First-principles data

1. KSnAs (P63mc, #186): r2SCAN+rVV10 difference 1/ε∞ − 1/ε0 behind the cooling 0.0258
2. Zn2GaSbN4 (Pc, #7): r²SCAN difference 1/ε∞ − 1/ε0 behind the cooling 0.0656
3. KGeAs (P63mc): r²SCAN difference 1/ε∞ − 1/ε0 behind the cooling 0.0231
4. Na2CdSe2 (Cmc21, #36): r2SCAN+rVV10 difference 1/ε∞ − 1/ε0 behind the cooling 0.1067
5. Ra3Ba3Sb2N2 (P-6m2, #187): r2SCAN+rVV10 difference 1/ε∞ − 1/ε0 behind the cooling 0.0786
6. NaRhS2 (R3m, #160): r²SCAN difference 1/ε∞ − 1/ε0 behind the cooling 0.0297
7. Li2CdSe2 (P3m1, #156): r²SCAN difference 1/ε∞ − 1/ε0 behind the cooling 0.1188
8. hexagonal antiperovskite Ba3SbN (P63/mmc): r2SCAN+rVV10 difference 1/ε∞ − 1/ε0 behind the cooling 0.0791